- indium zinc oxide (amorphous, 1 In per 1 Zn), In atom (bonded to 5 O; 3.20 Å from the defect) at an O vacancy with one H 2.2 Å away (charge -1; as H on metal; the missing O was bonded to 2 In and 1 Zn; the metals nearest to the vacant site are In at 1.6 Å, In at 1.8 Å, Zn at 2.3 Å, In at 3.2 Å and In at 3.3 Å): LAK on r2SCAN geometries (remark: such values missed their lab check, which had only other elements; a learned potential made the glass; the structure isn't a minimum in HSE06; it may ionize in a larger cell; metals trap two of the electrons, and in HSE06 such forms are almost never as stable as charge +1) quadrupole coupling C_Q of ¹¹⁵In 293 MHz
- indium gallium oxide (amorphous, 2 In per 1 Ga), In atom (bonded to 6 O; 3.61 Å from the defect) at interstitial H (charge -1; as H on metal; nearest metals Ga at 1.6 Å, In at 2.1 Å, Ga at 3.0 Å, Ga at 3.1 Å and Ga at 3.4 Å): DFT (r2SCAN) (remark: such values missed their lab check, which had only other elements; a learned potential made the glass; usually not the lowest form at this charge) quadrupole coupling C_Q of ¹¹⁵In -180 MHz, field-gradient asymmetry η 0.57
- indium gallium oxide (amorphous, 1 In per 1 Ga), In atom (bonded to 6 O; 2.80 Å from the defect) at two interstitial H from a split H2 (charge 0; as one H on metal and a hydroxyl; the metals nearest to either H are In at 1.8 Å, Ga at 2.3 Å, In at 2.7 Å, In at 2.7 Å and In at 2.8 Å): DFT (r2SCAN) (remark: such values missed their lab check, which had only other elements; a learned potential made the glass) quadrupole coupling C_Q of ¹¹⁵In 115 MHz, field-gradient asymmetry η 0.62
- amorphous In-Ga-Zn oxide (In:Ga:Zn = 3:2:1), In atom (bonded to 6 O; 3.65 Å from the defect) at interstitial H (charge -1; as a hydroxyl; nearest metals Ga at 2.4 Å, In at 2.8 Å, Zn at 2.9 Å, Zn at 3.0 Å and Ga at 3.6 Å): HSE06 on r2SCAN geometries (remark: such values missed their lab check, which had only other elements; a learned potential made the glass; it may ionize in a larger cell; metals trap two of the electrons, and in HSE06 such forms are almost never as stable as charge +1; includes a lasting rearrangement of the glass) quadrupole coupling C_Q of ¹¹⁵In -144 MHz
- amorphous 2:1:3 indium-gallium-zinc oxide, In atom (bonded to 6 O; 3.21 Å from the defect) at interstitial H (charge -1; as H on metal; nearest metals Zn at 1.6 Å, Zn at 1.7 Å, Zn at 2.8 Å, Zn at 2.8 Å and Ga at 3.0 Å): DFT (r2SCAN) (remark: such values missed their lab check, which had only other elements; a learned potential made the glass; usually not the lowest form at this charge) quadrupole coupling C_Q of ¹¹⁵In 151 MHz, field-gradient asymmetry η 0.35
- indium zinc oxide (amorphous, 5 In per 1 Zn), In atom (bonded to 6 O at 2.16 to 2.32 Å), defect-free, melt-quenched sample 7: r2SCAN with semicore states (remark: such values missed their lab check, which had only other elements; a learned potential made the glass) quadrupole coupling C_Q of ¹¹⁵In -150 MHz
- indium gallium oxide (amorphous, 1 In per 5 Ga), In atom (bonded to 6 O; 2.55 Å from the defect) at interstitial H (charge -1; as a hydroxyl; nearest metals In at 2.5 Å, Ga at 2.6 Å, Ga at 2.6 Å, In at 3.0 Å and Ga at 3.2 Å): DFT (r2SCAN) (remark: such values missed their lab check, which had only other elements; a learned potential made the glass; metals trap two of the electrons, and in HSE06 such forms are almost never as stable as charge +1) quadrupole coupling C_Q of ¹¹⁵In 178 MHz, field-gradient asymmetry η 0.84
- amorphous 2:3:1 indium-gallium-zinc oxide, In atom (bonded to 6 O; 3.66 Å from the defect) at interstitial H (charge -1; as a hydroxyl; nearest metals Ga at 2.5 Å, In at 2.7 Å, In at 2.8 Å, In at 3.0 Å and Ga at 3.0 Å): HSE06 on r2SCAN geometries (remark: such values missed their lab check, which had only other elements; a learned potential made the glass; it may ionize in a larger cell; metals trap two of the electrons, and in HSE06 such forms are almost never as stable as charge +1) quadrupole coupling C_Q of ¹¹⁵In -166 MHz
- indium zinc oxide (amorphous, 1 In per 2 Zn), In atom (bonded to 6 O; 2.58 Å from the defect) at interstitial H (charge +1; as a hydroxyl; nearest metals Zn at 2.5 Å, In at 2.6 Å, Zn at 2.6 Å, Zn at 2.6 Å and In at 3.0 Å): LAK on r2SCAN geometries (remark: such values missed their lab check, which had only other elements; a learned potential made the glass; includes a lasting rearrangement of the glass) quadrupole coupling C_Q of ¹¹⁵In -256 MHz
- amorphous 1:4:1 indium-gallium-zinc oxide, In atom (bonded to 6 O; 3.38 Å from the defect) at an O vacancy (charge +2; the missing O was bonded to 3 Ga; nearest metals Ga at 1.6 Å, Ga at 2.3 Å, Ga at 3.0 Å, Ga at 3.2 Å and Ga at 3.3 Å): LAK on r2SCAN geometries (remark: such values missed their lab check, which had only other elements; a learned potential made the glass; includes a lasting rearrangement of the glass) quadrupole coupling C_Q of ¹¹⁵In 191 MHz
- indium zinc oxide (amorphous, 2 In per 1 Zn), In atom (bonded to 5 O at 2.06 to 2.30 Å), defect-free, melt-quenched sample 7: r2SCAN with semicore states (remark: such values missed their lab check, which had only other elements; a learned potential made the glass) quadrupole coupling C_Q of ¹¹⁵In 236 MHz
- amorphous In-Ga-Zn oxide (In:Ga:Zn = 3:1:1), In atom (with a share of the trapped electrons; neighbours O at 2.12, 2.23, 2.25 and 2.28 Å; H at 2.03 Å; nearest metal Ga at 2.76 Å; 1.98 Å from the defect) at an O vacancy with one H 2.8 Å away (charge -1; as H on metal; the missing O was bonded to 3 In and 1 Ga; the metals nearest to the vacant site are Ga at 1.4 Å, In at 2.0 Å, In at 2.5 Å, In at 3.6 Å and Ga at 3.9 Å): DFT (r2SCAN) (remark: such values missed their lab check, which had only other elements; a learned potential made the glass; metals trap two of the electrons, and in HSE06 such forms are almost never as stable as charge +1) quadrupole coupling C_Q of ¹¹⁵In 215 MHz, field-gradient asymmetry η 0.50